Formula, Space group, Theory, Remark, ΔHf [eV/atom]
orthorhombic ordered Zn0.5Hg0.5S0.5Te0.5, Pmm2, LDA, -, -0.39
Pb2ZrTiO6, P4/mmm, PW91, doubtful: it includes the strain energy of another functional's geometry, -2.46
monoclinic TiNiGeSi, Pm, PET-OMat-S (machine-learned potential), -, -0.38
monoclinic YNbO4 (yttrium niobate), P2_1, PBEsol, -, -3.17
tetragonal HfNbZr2O8, I-42m, PBE, -, -3.16
B2 W0.5Mo0.5, Pm-3m, PET-MAD-S 1.6 (machine-learned potential), -, 0.00
tetragonal Nb3RuCN2, I4mm, PBE, -, -0.47
hexagonal TiGeC2, P6_3mc, LDA, -, 0.23